Simulation summary

r²SCAN run on Co3NiAlSi3 (space group P21), (102) surface, no spin finished: surface formation energy = 2.24 J m-2